r²SCAN+rVV10 run on a free-standing (100) film of 6 cation layers cut from rutile (P42/mnm) TiO2, 2×2 cell, with 3 H2O taken up on each face per 54 Å² cell (remark: not checked against measurements) finished: magnitude of the in-plane cation–anion polar displacement at the film center = 0.075 angstrom, magnitude of the cation off-centring relative to the anions, perpendicular to the surface, at the centre of the film = 0.000 angstrom
r²SCAN+rVV10 run on free-standing (001) slab of tetragonal (P42/nmc) HfO2 with 6 cation layers, indices based on a 3.6 × 3.6 × 5.2 Å unit cell, +1.5% in-plane biaxial strain, no adsorbates (remark: not checked against measurements; it may have no barrier to the lower form; only metastable) finished: magnitude of the in-plane cation–anion polar displacement at the film center = 0.082 angstrom, magnitude of the cation off-centring relative to the anions, perpendicular to the surface, at the centre of the film = 0.000 angstrom
r²SCAN+rVV10 run on free-standing (110) slab of tetragonal (P42/nmc) Hf0.5Zr0.5O2 with 6 cation layers, indexed with a = 3.6 Å, b = 3.6 Å, c = 5.2 Å, Hf and Zr on alternating planes, each surface with 2 added O in peroxide form per 26 Å² (remark: not checked against measurements; it may have no barrier to the lower form; only metastable) finished: magnitude of the in-plane cation–anion polar displacement at the film center = 0.063 angstrom, magnitude of the cation off-centring relative to the anions, perpendicular to the surface, at the centre of the film = 0.000 angstrom
r²SCAN+rVV10 run on unsupported 6-cation-layer ZrO2 (100) slab cleaved from the antipolar Pbca phase, indexing cell: 10.1 × 5.3 × 5.1 Å, adsorbate: O (as peroxide), coverage per face: 1 O per 27 Å² cell (remark: not checked against measurements) finished: magnitude of the in-plane cation–anion polar displacement at the film center = 0.065 angstrom, magnitude of the cation off-centring relative to the anions, perpendicular to the surface, at the centre of the film = 0.000 angstrom